Calculated properties

We ran EAM (force field) on orthorhombic Ag$_{10}$PtAu (space group Fmmm) and found that its lowest q = 0 optical phonon frequency ν$_{opt}$ (minus sign if imaginary) is 46.04 cm^-1.
When YVOSe2 (space group C2/m) (at 10 GPa) is calculated with r2SCAN, the lowest q = 0 optical phonon frequency ν$_{opt}$ (minus sign if imaginary) is 93.26 cm^-1.
We ran r2SCAN+D3(BJ) on rhombohedral titanium dichloride (space group R3m) and found that its lowest q = 0 optical phonon frequency ν$_{opt}$ (minus sign if imaginary) is 201.1 cm^-1.
We ran r2SCAN+rVV10 on triclinic Te$_2$O$_2$I$_7$Br (space group P1) and found that its lowest q = 0 optical phonon frequency ν$_{opt}$ (minus sign if imaginary) is 14.54 cm^-1.
We ran HSE06 on monoclinic Na$_2$TlInBr$_4$ (space group P2/m) (+1.5% [100] uniaxial strain) and found that its lowest q = 0 optical phonon frequency ν$_{opt}$ (minus sign if imaginary) is 29.76 cm^-1.
When monoclinic K$_2$HOCl (space group P2$_1$/m) is calculated with r2SCAN, the lowest q = 0 optical phonon frequency ν$_{opt}$ (minus sign if imaginary) is 56.90 cm^-1, the mean electronic dielectric constant ε$_∞$ is 2.276 and the zero-frequency electronic refractive index (directional average) is 1.509.
We ran PBEsol on antiperovskite Co$_3$InN (same cell size and shape as Co$_3$PdN) and found that its lowest q = 0 optical phonon frequency ν$_{opt}$ (minus sign if imaginary) is 170.4 cm^-1.
When orthorhombic AlInSbBi (space group Pmm2) ((010)-plane biaxial strain: -1.6%) is calculated with vdW-DF2, the lowest q = 0 optical phonon frequency ν$_{opt}$ (minus sign if imaginary) is 34.64 cm^-1.
When Li4SnSiS6 (space group Cm) is calculated with PBEsol, the lowest q = 0 optical phonon frequency ν$_{opt}$ (minus sign if imaginary) is 73.11 cm^-1, the mean electronic dielectric constant ε$_∞$ is 4.743 and the zero-frequency electronic refractive index (directional average) is 2.178.
When Ge5C (space group P21) is calculated with r2SCAN, the lowest q = 0 optical phonon frequency ν$_{opt}$ (minus sign if imaginary) is 59.84 cm^-1.
When Hf2Sn (space group I4/mcm) is calculated with PET-OMat-S (machine-learned potential), the lowest q = 0 optical phonon frequency ν$_{opt}$ (minus sign if imaginary) is 33.93 cm^-1.
When Mg6IrRh2Cu3 (space group C2/m) (at 12 GPa) is calculated with PET-OMAD-S (machine-learned potential), the lowest q = 0 optical phonon frequency ν$_{opt}$ (minus sign if imaginary) is 58.95 cm^-1.